Computed values

[PBEsol] tetragonal Al₄Ir₅Ge in No. 123 (remark: doubtful: the k-mesh, or the interpolation on it, may be too coarse; without LO-TO splitting): top zone-centre optical mode = 432 1/cm
[r2SCAN+rVV10] orthorhombic MoNbZr₂N₄ in No. 25: mean atomic volume = 11.2 Å³/atom
[r2SCAN+rVV10] ZnTl2Se4 in I-42m: enthalpy of formation = -0.40 eV per atom
[HSE06] cubic WV₄Zr in No. 216, at 6 GPa (remark: without LO-TO splitting): top zone-centre optical mode = 336 1/cm
[SevenNet-0 (machine-learned potential)] hexagonal Pt₅W in No. 189: K0 = 267 GPa
[SevenNet-0 (machine-learned potential)] orthorhombic NbAg₃Se₂Te₂ in No. 35: enthalpy of formation = -0.34 eV per atom
[HSE06] rhombohedral Zn₄HgSSe₄ in No. 160, +1% biaxial strain in the (10-10) plane, other dimensions held: computed band gap Eg = 1.10 eV
[HSE06] 2H-SiC in No. 186, +1.6% biaxial strain in the (11-20) plane: computed band gap Eg = 3.19 eV [measured: unstrained SiC (2H, P63mc): band gap 3.2 eV]
[PBEsol] tetragonal CdZnCuMgSe₄ in No. 82: enthalpy of formation = -0.57 eV per atom
[PET-OMat-S (machine-learned potential)] tetragonal CuTa₃ in No. 123: C44 = 66.57 GPa, Poisson's ratio from the Hill-averaged bulk and shear moduli = 0.358, longitudinal sound speed in the polycrystalline material = 4.133 km s⁻¹, vt (polycrystal) = 1.946 km s⁻¹, Debye temperature from elastic constants = 255.1 K
[SCAN] rhombohedral GaAg₂Ba in No. 166: DOS within ~0.2 eV of EF = 0.488 states/eV per atom, Fermi velocity averaged over the Fermi surface = 6.224 10⁵ m/s
[r2SCAN+D3(BJ)] rhombohedral GaBi₃Se₆ in No. 160, on the lattice of Bi3InSe6 (remark: without LO-TO splitting): top zone-centre optical mode = 200 1/cm